Simulation summary

1. α-MoSi2 in I4/mmm, Sc on Mo's site: RPBE (remark: not checked against measurements) trace of the relaxation volume tensor 7.2 Å^3, slope of the defect formation energy versus biaxial strain in the (001) plane (tensile positive) -88 meV/%, strain derivative of the defect formation energy under uniaxial tension along [100] -33 meV/%
2. one Re atom on suspended single-layer 1H-MoS2 with two adjacent S2 double vacancies, each an empty column: RPBE on r2SCAN+rVV10 geometries (remark: not checked against measurements; leaving the opening costs more) ΔE‡ for passage through the sheet from the most stable site 2.13 eV
3. NiSi in Pnma, MnP-type structure, axes b < a < c, in tension along [100], other stresses relaxed: DFT (r2SCAN) (remark: past the peak, where the crystal may have given way) length of the most stretched Ni–Ni bond at 4.4% tensile strain 2.756 Å
4. β-Si3N4(0001) surface with OH and NH densities of 6.0 and 6.0 nm⁻², respectively, MoCl5 adsorbed on a full inhibitor layer of (dimethylamino)trimethylsilane (bound by SiMe3(NMe2) + H* → SiC3H9* + C2H7N; 2.0 per nm²), 1.50 nm² supercell: r2SCAN+rVV10 (remark: not checked against measurements; the slab has a lower form) adsorption energy of the intact molecule, negative when bound -0.45 eV
5. the gas-phase dissociation BBr⁺ → B + Br⁺: ωB97M-V//ωB97X-D3(BJ) (remark: not checked against measurements) E_diss at 0 K 6.39 eV
6. a C dangling bond (backed by three Si) near the interface of Al2O3 on 4H-SiC(0001), 0.9 Å into the 4H-SiC from interface 2, the C face, (000-1), of 4H-SiC against Al2O3, total charge 0, reaction: C• + H2 → C-H + H: r2SCAN+rVV10 (remark: one path at one site in one model; the released atom ends up bonded, not free; the same calculation in HSE06 missed its lab check) transition-state energy relative to the isolated neutral dangling bond and gas-phase H2 0.79 eV, reaction energy ΔE_r with non-interacting reactants and non-interacting products 0.40 eV
7. AlN in P63mc, PKA on the Al sublattice, wurtzite, PKA bonded to 4 N, 192-atom supercell at 0 K, launched toward a bonded neighbor about 3° off that bond axis, 3° from the direction to a bonded neighbor, 108° from the c axis, impact parameter 0.1 Å with the N atom 1.9 Å ahead, single trajectory at a PKA energy of 20.6 eV: r2SCAN molecular dynamics time at which the potential energy reaches its maximum 79.6 fs, distance of the primary knock-on atom (PKA) from its initial position when the potential energy is highest 0.37 Å, minimum Al–Al pair separation r_min attained in the simulation box 2.40 Å, Al–N distance of closest approach in the simulation cell 1.31 Å, minimum N–N pair separation r_min attained in the simulation box 1.36 Å
8. amorphous mixed oxide of indium, gallium and zinc in the atomic proportions 1:3:2, O atom (bonded to 1 In and 3 Zn at 2.01 to 2.12 Å), melt-quench model no. 4, without defects: r2SCAN with semicore states (remark: such values missed their lab check; a learned potential made the glass) C_Q(¹⁷O) -3.14 MHz
9. *CH3OH → *CH2OH + *H on Rh(111) predosed with chlorine to 6.0 atoms nm⁻², surface cell area 1.01 nm²: RPBE//rev-vdW-DF2 (remark: not checked against measurements) reaction energy relative to isolated adsorbed species, without coadsorbate interactions 0.44 eV
10. aqueous-phase complexation reaction NbO(OH)3(H2O)2 + C2H4O2 ⇌ NbO(C2H3O2)(OH)2(H2O) + 2 H2O, ligand, in any protonation state: acetate: PBE0-D3(BJ)/SMD//B3LYP-D4 with no outer waters (remark: not checked against measurements, and ωB97M-V/SMD's mean absolute error on binding constants is 8.1 log units) log K_eq at 25 °C 3.4
11. the reaction AlBrCl2* → AlBrCl* + Cl* on Al-terminated Al3Ti(110): rev-vdW-DF2 Al–Cl distance in the transition state, breaking bond 3.09 Å, magnitude of the imaginary frequency at the transition state in the rigid-slab approximation 71 cm⁻¹, transition-state net Bader charge of the adsorbate -1.49 e, ΔE_ZPE‡ for the forward reaction -0.01 eV
12. Ru(0001)-(2×2) with 0.25 ML of O in hcp sites, C atom (in C6H5S; bonded to H and 2 C, and to Ru of the surface; C-C 1.41 to 1.44 Å, C-surface Ru 2.36 Å) of reacted PhSH (split into C6H5S (on O and Ru) and H (on Ru)), coverage = 0.99/nm2: r2SCAN ΔSCF on r2SCAN+rVV10 geometries (remark: not checked against measurements; other products may be lower) core-level C 1s binding-energy shift (relative to C bonded to H and 2 C in gaseous PhSH, 1.39 and 1.40 Å from its heavy neighbours, after adding the adsorbate-free surface's work function) -0.69 eV, initial-state part of the C 1s shift (relative to C bonded to H and 2 C in gaseous PhSH, 1.39 and 1.40 Å from its heavy neighbours, after adding the adsorbate-free surface's work function) 2.03 eV, final-state (screening) part of the C 1s shift (relative to C bonded to H and 2 C in gaseous PhSH, 1.39 and 1.40 Å from its heavy neighbours, after adding the adsorbate-free surface's work function) -2.72 eV
13. polar orthorhombic (Pca21) Hf0.5Zr0.5O2, (111) film at -3% biaxial strain, one quasi-random Hf16Zr16O64 cell, uniform polarization reversal with oxygen crossing the cation planes, through Pbcm: r2SCAN+rVV10 (remark: not checked against measurements) barrier height for polarization switching 114.7 meV per formula unit, spontaneous polarisation along c, taken as half the switched charge 64.4 μC/cm2, out-of-plane spontaneous polarization 38.9 μC/cm2
14. gas-phase ion-pair formation e⁻ + Ir(MeCp)(CO) → Ir(CO)⁺ + MeCp⁻ + e⁻: r2SCAN-D4//ωB97X-D3(BJ) (remark: not checked against measurements; a ground state's spin is unsure) thermochemical threshold E_th(0 K) 10.44 eV
15. OH-terminated α-Al2O3(0001) with a bridging-OH coverage of 15.3 per nm², reaction O-H* + Ta(NMe2)5 → O-Ta(NMe2)4* + HNMe2 (first ligand exchange), 1.37 nm² surface cell: HSE06-D3(BJ)//r2SCAN+rVV10 (remark: not checked against measurements) pre-reaction adsorption energy, negative when bound -1.04 eV, reaction energy at the most stable site found, from separated reactants to separated products -1.15 eV, reaction energy from separated reactants to adsorbed products, before desorption 0.23 eV
16. bare (111) surface of cubic bixbyite Y2O3, etch step Cl2(g) → Cl (on 1 O) + Cl (on 3 Y) (Cl2 breaking its Cl-Cl bond), 1.94 nm² surface cell: rev-vdW-DF2//r2SCAN+rVV10 (remark: not checked against measurements) ΔE (separated reactants → product) -2.13 eV